reaction TiCpCl* → TiCl* + (Cp)* on Si-terminated C54-TiSi2(111) by harmonic transition-state theory on RPBE//rev-vdW-DF2 (remark: the surface itself rearranges; the saddle is mainly another motion than the bond's breaking) -> log10 of the backward rate constant in s⁻¹ (300 °C, per site at unit coverages) 6.8
the reaction Co(tmeda)Cl* → CoCl* + tmeda* on Co/Si-terminated CoSi(100) precovered with 15.4 Si per nm², 1.56 nm² cell, tmeda: tetramethylethylenediamine by harmonic transition-state theory on optB88-vdW//rev-vdW-DF2 (remark: the same calculation in rev-vdW-DF2 missed its lab check on clean surfaces' barriers; the surface itself rearranges; the layer rearranges into a higher form than its reference, and a lower one may exist; an adsorbed state may be short-lived; the saddle has no imaginary mode on a rigid slab; the layer is metastable; a lower path, on which other bonds change too, may exist; DFT didn't follow the whole path; the saddle is mainly another motion than the bond's breaking) -> log10 of the backward rate constant in s⁻¹ (300 °C, per site at unit coverages) 5.2
reaction Pt(CH3)2(cod)* → Pt(CH3)2* + cod* on Si-terminated PtSi(011) (axes b < a < c), cod: 1,5-cyclooctadiene by harmonic transition-state theory on RPBE//rev-vdW-DF2 (remark: a pose with a barely broken bond is lower; it probably has a faster way to split; DFT didn't follow the whole path; the saddle is mainly another motion than the bond's breaking) -> log10 of the backward rate constant in s⁻¹ (300 °C, per site at unit coverages) -8.7
AlClI₃* → AlI₃* + Cl* on Al/Co-terminated CoAl(110) by harmonic transition-state theory on r2SCAN+rVV10//rev-vdW-DF2 (remark: the same calculation in rev-vdW-DF2 missed its lab check on barriers; an adsorbate has partly split; a lower path, on which other bonds change too, may exist; the saddle is mainly another motion than the bond's breaking; the slab's lower magnetic state isn't used) -> log10 of the backward rate constant in s⁻¹ (300 °C, per site at unit coverages) -3.1
the reaction WBr5* + Al* → WBr4* + AlBr* on W(110) by harmonic transition-state theory on rev-vdW-DF2 (remark: this method missed its lab check on barriers; the saddle has no imaginary mode on a rigid slab; close to its periodic image, so may depend on the cell's size; further bonds break past the saddle) -> log10 of the backward rate constant in s⁻¹ (300 °C, per site at unit coverages) 5.7
the reaction SiI2CH2CHCH2* → CH2CHCH2* + SiI2* on Ni-terminated δ-Ni2Si(100) (axes b < a < c) by harmonic transition-state theory on rev-vdW-DF2 (remark: this method missed its lab check on barriers; a bond is so stretched that an adsorbate may be little more than its pieces) -> log10 of the backward rate constant in s⁻¹ (300 °C, per site at unit coverages) 5.3
the reaction HCl* → Cl* + H* on Si-terminated CoSi2(111) precovered with 5.4 SiCl per nm², 1.12 nm² cell by harmonic transition-state theory on RPBE//rev-vdW-DF2 -> log10 of the backward rate constant in s⁻¹ (300 °C, per site at unit coverages) 7.5, log10 of the reaction probability per collision from the gas (300 °C, if the layer doesn't block it) -5.6
reaction MoF₆* + Si* → MoF₅* + SiF* on the Mo(110) surface by harmonic transition-state theory on r2SCAN+rVV10//rev-vdW-DF2 (remark: the same calculation in rev-vdW-DF2 missed its lab check on barriers; only an estimate, as no saddle converged; further bonds break past the saddle) -> log10 of the backward rate constant in s⁻¹ (300 °C, per site at unit coverages) -9.8
transfer of N(CH₃)₂ from adsorbed Al(N(CH₃)₂)I to the Al-terminated Al₃Ta(110) surface leaving adsorbed AlI by harmonic transition-state theory on r2SCAN+rVV10//rev-vdW-DF2 (remark: the same calculation in rev-vdW-DF2 missed its lab check on barriers; the surface itself rearranges) -> log10 of the backward rate constant in s⁻¹ (300 °C, per site at unit coverages) 9.1
AlH(CH₃)₂Cl* → AlH(CH₃)Cl* + CH₃* on Al/Rh-terminated RhAl(110) by harmonic transition-state theory on r2SCAN+rVV10//rev-vdW-DF2 (remark: the same calculation in rev-vdW-DF2 missed its lab check on barriers; only an estimate, as no saddle converged) -> log10 of the backward rate constant in s⁻¹ (300 °C, per site at unit coverages) 10.9
reaction Cu(hfac)(cod)* + H* → Cu(cod)* + Hhfac* on Al-terminated θ-CuAl2(001), Hhfac: hexafluoroacetylacetone (enol), cod: 1,5-cyclooctadiene, hfac: hexafluoroacetylacetonate by harmonic transition-state theory on rev-vdW-DF2 (remark: this method missed its lab check on barriers; the barrier may be far too high, as the path may not begin at the reactant's lowest pose; only an estimate, as no saddle converged) -> log10 of the backward rate constant in s⁻¹ (300 °C, per site at unit coverages) 1.5
H-transfer step from adsorbed SiHCl to the Ru(0001) surface, SiHCl* → SiCl* + H* by harmonic transition-state theory on rev-vdW-DF2 (remark: this method missed its lab check on barriers) -> log10 of the backward rate constant in s⁻¹ (300 °C, per site at unit coverages) 10.1